Calculated properties

| Formula | Symmetry | System | Method | Volume [A^3/atom] |
|---|---|---|---|---|
| Co3NiB2 | Fmm2 | -0.75% uniaxial strain along [010] | PET-OMat-S (machine-learned potential) | 9 |